Computed values

CaC$_{6}$ (P6$_{3}$/mmc), $\mathrm{La_{Ca}}$ center, site fraction 1/8 / AM05 / electronic density of states near the Fermi level (within about 0.4 eV) 0.206 states/eV per atom
Pd8ZnIn2 (C2/m) / TM (remark: doubtful: it includes the strain energy of another functional's geometry) / ΔH$_{f}$ -0.42 eV per atom
ScTaO4 (P2/m), neutral Ta vacancy, 24-atom cell / r2SCAN-L (remark: doubtful: the cell, or its vacuum, may be too small for this result) / M$_{tot}$ per cell 3 μB / largest on-site spin moment 0.783 μB
CrCo$_{5}$Al$_{4}$ (P4/mmm), (110) slab, thickness t = 8.0 Å / GGA-PBEsol / surface energy 2.43 J/m^2